Q: What does EAM (force field) give for CoAgCuAl (Pmmm) (remark: doubtful: it relaxed to a cell whose proportions differ from the given one's by over 8%)?
A: The shear modulus (Hill average) is 42.00 GPa, the Young's modulus (Hill average) is 113.7 GPa, the Poisson's ratio (Hill average) is 0.353, the longitudinal speed of sound in a polycrystal is 5.003 km/s, the transverse speed of sound in a polycrystal is 2.382 km/s and the elastic Debye temperature is 327.7 K.

Q: What does MACE-MPA-0 (machine-learned potential) give for ordered Mg₀.₅Cd₀.₅Se (P4/mmm)?
A: The shear modulus (Hill average) is 31.97 GPa, the Young's modulus (Hill average) is 81.91 GPa, the elastic constant C11 is 107.3 GPa, the elastic constant C12 is 43.39 GPa, the elastic constant C13 is 38.53 GPa and the elastic constant C33 is 105.9 GPa.

Q: What does PET-OMat-S (machine-learned potential) give for TiAg (I41/amd)?
A: The shear modulus (Hill average) is 42.36 GPa, the Young's modulus (Hill average) is 111.8 GPa, the energy relative to the P4/mmm structure is 40.67 meV/atom, the Poisson's ratio (Hill average) is 0.319, the longitudinal speed of sound in a polycrystal is 4.624 km/s and the transverse speed of sound in a polycrystal is 2.383 km/s.

Task: estimate the SevenNet-l3i5 (machine-learned potential) result for HfCoSi (R3̄m).
Answer: shear modulus (Hill average) 35.29 GPa, Young's modulus (Hill average) 97.95 GPa, elastic constant C11 192.2 GPa, elastic constant C12 135.0 GPa, elastic constant C13 121.5 GPa and elastic constant C33 174.5 GPa

Q: What does MACE-MPA-0 (machine-learned potential) give for Fe3Co4 (I4/mmm)?
A: The shear modulus (Hill average) is 97.53 GPa, the Young's modulus (Hill average) is 252.8 GPa, the elastic constant C11 is 287.0 GPa, the elastic constant C12 is 168.2 GPa, the elastic constant C13 is 168.8 GPa and the elastic constant C33 is 272.7 GPa.

Q: What does PET-OMat-S (machine-learned potential) give for Sr₂Co₂CP₂ (C2/m)?
A: The shear modulus (Hill average) is 35.81 GPa, the Young's modulus (Hill average) is 92.64 GPa, the Poisson's ratio (Hill average) is 0.294, the longitudinal speed of sound in a polycrystal is 4.986 km/s, the transverse speed of sound in a polycrystal is 2.695 km/s and the elastic Debye temperature is 343.9 K.

Q: What does PET-OMat-S (machine-learned potential) give for WC-type vanadium(IV) carbide?
A: The shear modulus (Hill average) is 163.5 GPa, the Young's modulus (Hill average) is 416.7 GPa, the elastic constant C11 is 515.1 GPa, the elastic constant C12 is 154.1 GPa, the elastic constant C13 is 184.5 GPa and the elastic constant C33 is 733.7 GPa.
Experiment gives VC (Fm-3m) a shear modulus of 157 GPa (298 K) and a Young's modulus of 422 GPa.

Q: What does PET-MAD-S 1.6 (machine-learned potential) give for LaRu2GeSi (I4mm)?
A: The shear modulus (Hill average) is 43.85 GPa, the Young's modulus (Hill average) is 113.6 GPa, the elastic constant C11 is 178.2 GPa, the elastic constant C12 is 92.11 GPa, the elastic constant C13 is 69.77 GPa and the elastic constant C33 is 88.67 GPa.

Task: estimate the MACE-MPA-0 (machine-learned potential) result for BaCa3Ni6Cu2 (R3m).
Answer: shear modulus (Hill average) 32.04 GPa, Young's modulus (Hill average) 83.87 GPa, elastic constant C11 122.2 GPa, elastic constant C12 51.79 GPa, elastic constant C13 48.64 GPa and elastic constant C33 116.2 GPa

Q: What does DFT (PBEsol) give for CaIn₂SnO₆ (R3̄)?
A: The shear modulus (Hill average) is 54.06 GPa, the Young's modulus (Hill average) is 136.9 GPa, the elastic constant C11 is 249.3 GPa, the elastic constant C12 is 95.48 GPa and the elastic constant C13 is 42.77 GPa.

Q: What does PET-OMat-S (machine-learned potential) give for Au₂AgPd₂Zn₂ (C2/m)?
A: The shear modulus (Hill average) is 26.20 GPa, the Young's modulus (Hill average) is 73.21 GPa, the Poisson's ratio (Hill average) is 0.397, the longitudinal speed of sound in a polycrystal is 3.511 km/s, the transverse speed of sound in a polycrystal is 1.451 km/s and the elastic Debye temperature is 193.5 K.

Task: estimate the MACE-MPA-0 (machine-learned potential) result for ScNiC₂ (Amm2).
Answer: shear modulus (Hill average) 96.32 GPa, Young's modulus (Hill average) 241.7 GPa, Poisson's ratio (Hill average) 0.255, longitudinal speed of sound in a polycrystal 7.693 km/s, transverse speed of sound in a polycrystal 4.413 km/s and elastic Debye temperature 662.0 K